{"compound": "polar orthorhombic (Pca21) Hf0.5Zr0.5O2 with Sc on 12.5% of the cation sites and compensating vacancies on 3.12% of the O sites", "system": "(111) film at +2% biaxial strain, one quasi-random Hf14Zr14Sc4O62 cell, uniform polarization reversal through the tetragonal structure", "method": "HSE06 on r²SCAN+rVV10 geometries", "remark": "the polar phase is strongly distorted", "calculated energy gap (at the transition state) [eV]": 5.35}
{"compound": "SnS-structured monolayer SiGeSeTe with Si and Te uppermost and Ge and Se lowermost", "system": "energy-minimized from a polar starting model", "method": "r²SCAN+rVV10", "remark": "not checked against measurements; another form is lower than the polar one", "calculated energy gap [eV]": 0.74}
{"compound": "zinc blende Al0.75Sc0.25N with As on 4.17% of the anion sites", "system": "stress-free, one quasi-random Al36Sc12N46As2 cell", "method": "HSE06 on r²SCAN+rVV10 geometries", "remark": "this method missed its lab check", "calculated energy gap (counting any defect levels) [eV]": 2.98}
{"compound": "oxygen-deficient tetragonal Hf0.5Zr0.5O2 (P42/nmc), 1.56% of O sites vacant with no charge compensation", "system": "on a (111) polar-phase template at 0% epitaxial strain, in its own energetically favored orientation, one Hf16Zr16O63 quasirandom configuration", "method": "LDA", "remark": "not checked against measurements", "calculated energy gap (counting any defect levels) [eV]": 1.24}
{"compound": "two GaSe-type Ga2SeTe layers, Te-Ga-Ga-Se (from the bottom) on Se-Ga-Ga-Te (from the bottom), AbbA BaaB stacked", "system": "stacking order: bottom → top, anions: uppercase", "method": "HSE06 on r²SCAN+rVV10 geometries", "remark": "not checked against measurements", "calculated energy gap [eV]": 1.88}
{"compound": "(B, Gd) co-doped layered hexagonal AlN with 8.33% B and 8.33% Gd on the cation sites, layers held flat", "system": "zero external stress, random alloy modelled by one Al40B4Gd4N48 SQS", "method": "HSE06 on r²SCAN+rVV10 geometries", "remark": "this method missed its lab check; 4f levels left out", "calculated energy gap (counting any defect levels) [eV]": 3.71}
{"compound": "Pca2₁ ZrO2 with Ba on 6.25% and W on 6.25% of the cation sites", "system": "no applied stress, one quasirandom Zr28Ba2W2O64 supercell, single-domain homogeneous reversal by way of the T phase (P4_2/nmc)", "method": "HSE06 on r²SCAN+rVV10 geometries", "remark": "the tetragonal structure is distorted", "calculated energy gap (at the transition state) [eV]": 4.17}
{"compound": "Ho-substituted polar orthorhombic HfO2 with Ho on 12.5% of cation sites and 3.12% of the O sites vacant to compensate it", "system": "cell relaxed to zero stress, single Hf28Ho4O62 SQS, lowest-energy polarization inversion path found with no imposed uniformity, 32 f.u.", "method": "HSE06 on r²SCAN+rVV10 geometries", "remark": "4f levels left out", "calculated energy gap (at the transition state) [eV]": 5.63}
{"compound": "C-substituted perovskite BaZrO3 (1 C on Zr sites per 8 formula units)", "system": "space group R3m, zero stress", "method": "HSE06 on r²SCAN+rVV10 geometries", "remark": "not checked against measurements; its symmetry isn't settled", "calculated energy gap [eV]": 4.92}
{"compound": "Sc-doped orthorhombic Pbcn Hf0.75Zr0.25O2 with 12.5% of cation sites doped and charge-compensating O vacancies on 3.12% of O sites", "system": "zero external stress, random alloy modelled by one Hf21Zr7Sc4O62 SQS", "method": "HSE06 on r²SCAN+rVV10 geometries", "remark": "not checked against measurements", "calculated energy gap (counting any defect levels) [eV]": 5.39}
{"compound": "Sr4Sn3O10", "space_group": "P21/c", "method": "HSE06 on r²SCAN+rVV10 geometries", "remark": "the Ruddlesden-Popper cell can't hold tilts that may lower it", "calculated energy gap [eV]": 3.97}
{"compound": "a bilayer of GaSe-type Ga2SeTe (Te-Ga-Ga-Se from the bottom) on SnSe2 in AbC AccA stacking", "system": "sites lettered from the bottom, anions in capitals, strained to a common lattice", "method": "HSE06 on r²SCAN+rVV10 geometries", "remark": "not checked against measurements", "calculated energy gap [eV]": 0.39}
{"compound": "tetragonal Hf0.5Zr0.5O2 (P42/nmc) doped with nitrogen on 3.12% of the anion sites, charge-balanced by oxygen vacancies on 1.56% of the O sites", "system": "on a (111) polar-phase template at -2% epitaxial strain, in its own energetically favored orientation, one Hf16Zr16O61N2 quasirandom configuration", "method": "HSE06 on r²SCAN+rVV10 geometries", "remark": "not checked against measurements", "calculated energy gap (counting any defect levels) [eV]": 5.21}
{"compound": "monoclinic (P21/c) HfO2 with Ba on 3.12% of the cation sites and W on 3.12% of the cation sites", "system": "stress-free, one quasi-random Hf30BaWO64 cell", "method": "HSE06 on r²SCAN+rVV10 geometries", "remark": "not checked against measurements", "calculated energy gap (counting any defect levels) [eV]": 3.35}
{"compound": "bilayer of α-In2Se3-type Al2Te3 (fourfold side down) in AbBcA BcCaB stacking", "system": "stacking order: bottom → top, anions: uppercase", "method": "HSE06 on r²SCAN+rVV10 geometries", "remark": "not checked against measurements; rough, as the gap is nearly or fully closed", "calculated energy gap [eV]": 0.07}
{"compound": "polar orthorhombic (Pca21) HfO2 with Gd on 12.5% of the cation sites and compensating vacancies on 3.12% of the O sites", "system": "(001) film at -2% biaxial strain, one quasi-random Hf28Gd4O62 cell, uniform polarization reversal through the tetragonal structure", "method": "HSE06 on r²SCAN+rVV10 geometries", "remark": "4f levels left out", "calculated energy gap (at the transition state) [eV]": 5.62}
{"compound": "Pca2₁ HfO2 with Y on 6.25% and V on 6.25% of the cation sites", "system": "stress-free, one SQS (Hf28Y2V2O64), homogeneous switching, polar layers become spacers and spacers become polar", "method": "HSE06 on r²SCAN+rVV10 geometries", "remark": "another path to the same state is lower", "calculated energy gap (at the transition state) [eV]": 3.57}
{"compound": "wz-AlN:Mg,Zr with 8.33% Mg and 8.33% Zr as percentages of all cation sites", "system": "(0001)-oriented film at 0% biaxial strain, single Al40Mg4Zr4N48 special quasirandom structure, lowest unconstrained polarization-switching path found for 48 formula units", "method": "HSE06 on r²SCAN+rVV10 geometries", "calculated energy gap (at the transition state) [eV]": 3.33}
{"compound": "zinc blende ZnO with La on 4.17% of the cation sites and compensating vacancies on 2.08% of the cation sites", "system": "stress-free, one quasi-random Zn45La2O48 cell", "method": "r²SCAN+rVV10", "remark": "the same calculation in HSE06 missed its lab check", "calculated energy gap (counting any defect levels) [eV]": 1.33}
{"compound": "perovskite BaTiO3 with 4 Ba replaced by Ca and 4 Ti by Hf in a supercell of 8 formula units", "system": "one SQS realization, zero-stress geometry, s.g. P1", "method": "r²SCAN+rVV10", "remark": "not checked against measurements", "calculated energy gap [eV]": 2.98}
{"compound": "tetragonal (P42/nmc) ZrO2 with Tm on 18.8% of the cation sites and compensating vacancies on 4.69% of the O sites", "system": "stress-free, one quasi-random Zr26Tm6O61 cell", "method": "HSE06 on r²SCAN+rVV10 geometries", "remark": "not checked against measurements; nearer to cubic than to tetragonal; 4f levels left out", "calculated energy gap (counting any defect levels) [eV]": 5.41}
{"compound": "Pca2₁ HfO2 with Ca on 3.12% and Mo on 3.12% of the cation sites", "system": "zero external stress, random alloy modelled by one Hf30CaMoO64 SQS", "method": "HSE06 on r²SCAN+rVV10 geometries", "remark": "not checked against measurements", "calculated energy gap (counting any defect levels) [eV]": 2.99}
{"compound": "vacancy-compensated Mg-doped zinc-blende AlN (12.5% of cation sites substituted, 4.17% of N sites vacant)", "system": "zero external stress, random alloy modelled by one Al42Mg6N46 SQS", "method": "HSE06 on r²SCAN+rVV10 geometries", "remark": "this method missed its lab check", "calculated energy gap (counting any defect levels) [eV]": 2.12}
{"compound": "(K,Nb)-substituted perovskite CaTiO3 with 4 K_Ca and 4 Nb_Ti in a 8-f.u. cell", "system": "one SQS realization, zero-stress geometry, s.g. P1", "method": "HSE06 on r²SCAN+rVV10 geometries", "remark": "not checked against measurements", "calculated energy gap [eV]": 3.36}
{"compound": "rock salt ZnO with Se on 2.08% of the anion sites", "system": "stress-free, Zn48O47Se cell", "method": "HSE06 on r²SCAN+rVV10 geometries", "remark": "this method missed its lab check", "calculated energy gap (counting any defect levels) [eV]": 2.36}
{"compound": "Al-W co-doped m-Hf0.5Zr0.5O2 (P21/c), 12.5 cat% Al and 6.25 cat% W", "system": "zero external stress, random alloy modelled by one Hf13Zr13Al4W2O64 SQS", "method": "HSE06 on r²SCAN+rVV10 geometries", "remark": "not checked against measurements", "calculated energy gap (counting any defect levels) [eV]": 4.00}
{"compound": "HfO2, tetragonal, S.G. P42/nmc, 6.25% of cation sites occupied by Sn", "system": "on a (111) polar-phase template at +2% epitaxial strain, in its own energetically favored orientation, one Hf30Sn2O64 quasirandom configuration", "method": "PBEsol", "remark": "not checked against measurements; the tetragonal cell is distorted, and is tetragonal only on average", "calculated energy gap (counting any defect levels) [eV]": 4.15}
{"compound": "antipolar orthorhombic (Pbca) HfO2 with N on 3.12% of the anion sites and F on 3.12% of the anion sites", "system": "stress-free, Hf32O60N2F2 cell", "method": "r²SCAN", "remark": "not checked against measurements", "calculated energy gap (counting any defect levels) [eV]": 4.37}
{"compound": "lithium and hafnium co-doped AlN, rocksalt phase, at 12.5% and 25% of the cation sites, respectively", "system": "zero external stress, random alloy modelled by one Al30Hf12Li6N48 SQS", "method": "HSE06 on r²SCAN+rVV10 geometries", "remark": "this method missed its lab check", "calculated energy gap (counting any defect levels) [eV]": 2.01}
{"compound": "rock-salt CaO with 1 Be for Ca in 16 formula units", "system": "stress-free, space group R3m", "method": "DD-PBE0 on r²SCAN+rVV10 geometries", "remark": "not checked against measurements", "calculated energy gap [eV]": 6.34}
{"compound": "wurtzite AlN co-doped with 25% Mg and 25% Zr on the cation sublattice, with the dopants filling adjacent basal planes one after another", "system": "Al24Mg12Zr12N48 cell relaxed to zero stress, P reversal in 48 f.u., lowest-energy path obtained with no constraints imposed", "method": "HSE06 on r²SCAN+rVV10 geometries", "calculated energy gap (at the transition state) [eV]": 3.44}
{"compound": "polar orthorhombic (Pca21) Hf0.5Zr0.5O2", "system": "(101)-oriented film at +2% biaxial strain, single Hf16Zr16O64 special quasirandom structure, lowest unconstrained polarization-switching path found for 32 formula units", "method": "HSE06 on r²SCAN+rVV10 geometries", "calculated energy gap (at the transition state) [eV]": 5.81}